Calculated properties

AlAsGeO6 [Pc] was studied in G0W0 from r2SCAN, where its bandgap calculated with G0W0 equals 4.28 eV.

Al16GeSb15 [I-43m] was studied in revTPSS, where its density ρ equals 4.10 g/cm3 and its electronic DOS g(EF) equals 0.21 per eV per atom.

LaZr3N5 [Cmcm] was studied in HSE, where its calculated bandgap equals 1.00 eV.

Within r2SCAN+rVV10, RbNbTe2 (rubidium niobium telluride) [P6_3/mmc] (elements: metals) is found to have a minimum anti-site pair energy of 3.39 eV.

Within r²SCAN, magnesium germanium nitride (MgGeN2) [I-42d] is found to have a volume of 11.7 Å3/atom.

Within optB86b-vdW, HLaLuO4SeY [R-3m] is found to have a net magnetic moment μ of 0.00 Bohr magnetons per atom.

Within r2SCAN+rVV10, Cs2HgSnSe4 (cesium mercury tin selenide) [P2/c] is found to have a surface energy weighted by Wulff facet area fractions of 0.21 J m⁻², a percentage of total facet area from the dominant form in the equilibrium morphology of 41 %, a flatness of the equilibrium crystal shape of 1.16, a degree of elongation of the equilibrium particle shape of 2.25, a sphericity Ψ of the equilibrium particle shape of 0.81 and a ΔEf (5 nm particle) of -0.805 eV atom⁻¹.

GeMo2N [P6_3/mmc] was studied in r²SCAN (remark: the magnetic order is undecided), where its net magnetic moment μ equals 0.00 Bohr magnetons per atom.

Ac3AlO6 (actinium aluminum oxide) [Cmc2_1] was studied in r²SCAN, where its volume equals 17.1 Å3/atom.

C9Hf3SbTlZr7 [P3m1] was studied in GGA-PBEsol, where its net magnetic moment μ equals 0.00 Bohr magnetons per atom.

Within r²SCAN, Ba3O3Pt2ScZn2 [P4/nmm] is found to have a net magnetic moment μ of 0.00 Bohr magnetons per atom.

Ga3In8MgN8Ni26Pd2(001) [Pm] was studied in RPBE, where its RPBE ΔE_ads(*H) equals -0.24 eV, its E_ads of OH (RPBE) equals -0.42 eV and its RPBE adsorption energy difference ΔE_H − ΔE_OH equals 0.18 eV.

HoIrSi (holmium iridium silicide) [Pnma] was studied in r²SCAN, where its ΔHf equals -1.18 eV atom⁻¹.

Within r²SCAN, stage-1 caesium graphite is found to have a calculated bandgap of 0.00 eV. In experiments on CsC8 (phase not stated), the band gap is 0 eV (a metal, no gap).

Within HSE, Hf2O2SSe [P4mm] is found to have a calculated Eg^dir of 1.80 eV.

Within r²SCAN, Sc15VRu8Pt8 intermetallic [F-43m] is found to have a volume of 16.6 Å3/atom.